At the r2SCAN ΔSCF on r2SCAN+rVV10 geometries level, a C atom (bonded to H, O and 2 C) of intact adsorbed InMe2(OiPr) on α-cristobalite SiO2(101) with 4.9 single silanols per nm² (coverage 0.61 per nm²) (remark: its lab check passed, but had no case like this; at best metastable, as a reacted form is lower) shows a C 1s core ionization energy (relative to the vacuum level of the surface with no adsorbate, calibrated using one experimental peak) of 291.81 eV. According to HSE06 ΔSCF on r2SCAN+rVV10 geometries, a Si atom (in Cl5Si2; bonded to 2 Cl and Si, and to F of the surface) of reacted Si2Cl6 (split into Cl5FSi2 (with F from the slab, on Hf) and Cl (on Hf)) on am-HfO$_2$ with a surface F concentration of 6.7 at./nm² (coverage 0.84 per nm²) (remark: its lab check passed, but had no case like this; one small patch, and a learned potential made the glass; the surface is metastable, as it has a lower form; other products may be lower) has a Si 2p3/2 core ionization energy (relative to the vacuum level of the surface with no adsorbate, calibrated using one experimental peak) of 109.52 eV. According to hybrid DFT (HSE06), In on Si's site near the interface of pseudomorphic Si0.75Ge0.25 on Si(001) (3.4 Å into the Si from interface 1) (remark: one site in one model; one charge is only metastable; this method missed its lab check) has a 0/-1 trap level above the Si$_{0.75}$Ge$_{0.25}$ valence band edge of -0.12 eV. According to DD-PBE0 on HSE06 geometries, an Y-on-Hf substitution in ordered Hf$_{0.5}$Zr$_{0.5}$O$_2$ in Pc (polar orthorhombic phase, Hf and Zr in alternate (001) planes, charge 0, spin 1/2, about C1 symmetry, nucleus: Hf with 7 O at 2.02 to 2.22 Å, 2.21 Å from the atom with the most spin) (remark: a lower, rearranged state exists; the defect's images may have set the spin's place) has an atomic spin population (Voronoi partitioning) of -0.017 electrons. At the PBEsol on rescaled r2SCAN geometries level, N trapped at a vacancy of Mo in Mo3Si in Pm-3n (N next to 1 Si and 3 Mo) (remark: not checked against measurements) shows an interstitial N–vacancy binding energy without zero-point correction (positive = attractive) of 1.81 eV and a zero-point-corrected vacancy binding energy E$_{bind}$ of interstitial N (ZPE from r2SCAN, positive when binding is favorable) of 1.84 eV. According to DFT (r2SCAN), cubic ZrN in Fm$\bar{3}$m (in compression along [100], other stresses relaxed) has a relative volume change at 0.8% compressive strain of -0.5 %, a relative volume change at 2% compressive strain of -1.3 %, a relative volume change at 4% compressive strain of -2.5 %, a relative volume change at 6% compressive strain of -3.8 %, a relative volume change at 8% compressive strain of -5.0 % and a relative volume change at 10% compressive strain of -6.1 %. At the r2SCAN+rVV10 level, In adatom on free-standing 1H-phase MoS$_2$ monolayer under 4% biaxial tension with a top-face and a bottom-face S vacancy placed as close as possible (remark: not checked against measurements; the saddle is unconfirmed; assumes that the spin changes freely) shows a through-sheet diffusion barrier from where the atom lands of 1.57 eV. According to HSE06 on r2SCAN geometries, an O atom (bonded to 2 In and 2 Zn; 2.89 Å from the defect) at interstitial H (charge -1; as H on metal; nearest metals Zn at 1.6 Å, Zn at 1.8 Å, Zn at 2.9 Å, In at 2.9 Å and In at 3.1 Å) in non-crystalline In-Zn oxide of metal composition In:Zn = 2:1 (remark: such values missed their lab check; a learned potential made the glass; usually not the lowest form at this charge) has a ¹⁷O quadrupolar coupling constant C_Q of 1.79 MHz.